Calculated properties

When ordered CdPbSe0.5Te1.5 (Amm2) is calculated with r²SCAN, the theoretical density is 5.801 g cm⁻³, the average nearest-neighbor distance is 2.847 Å, the unit-cell parameter a is 4.820 Å, the cell length b is 9.311 Å, the cell parameter along the c axis is 14.04 Å and the mean bond length between the Pb site and its 4 nearest neighbours is 3.094 Å.
When Ag2CuAl4 (R3m) (-3% biaxial strain in the (0001) plane, other dimensions held) is calculated with EAM (force field) (remark: doubtful: it relaxed to a cell whose proportions differ from the given one's by over 8%), the strain energy per atom is 25.70 meV atom⁻¹ and the mean in-plane stress σ_∥ (positive = tensile) is -9.029 GPa.
When Ti3Ta3Si4 (titanium tantalum silicide) (Amm2) is calculated with BLYP, the density of states N(E) averaged over approximately E_F ± 0.2 eV is 0.356 states/eV per atom.
We ran r2SCAN+D3(BJ) on 1T-zirconium ditelluride (P-3m1) (uniaxially strained by +1.6% along [1-100]) and found that its unit-cell parameter a is 4.028 Å, its cell parameter along the c axis is 6.678 Å, its theoretical density is 6.189 g cm⁻³, its average nearest-neighbor distance is 2.903 Å, its d_min(Zr–first shell) is 2.903 Å and its maximum first-shell bond length around zirconium is 2.915 Å. As measured, unstrained ZrTe2 (P-3m1) has a density of 6.38 g/cm³. As measured, unstrained ZrTe2 (octahedral coordination, P-3m1) has a = 3.95, c = 6.63 Å.
When Mo3TaS4Te4 (Pm) is calculated with rev-vdW-DF2, the formation energy from the elements is -0.6 eV per atom.
We ran PBEsol on Al5Te6 (C2/m) and found that its formation energy from the elements is -0.3 eV per atom.
We ran LAK on AgCl4 (silver chloride) (C2/m) (remark: doubtful: it includes the strain energy of another functional's geometry) and found that its formation energy from the elements is -0.4 eV per atom.
When TaNb2MoC4 (tantalum niobium molybdenum carbide) (Cm) (shear strain of +1.8% between the [100] and [010] directions) is calculated with r²SCAN, the density of states N(E) averaged over approximately E_F ± 0.2 eV is 0.265 states/eV per atom, the strain energy per atom is 2.730 meV atom⁻¹ and the shear stress component is 4.406 GPa.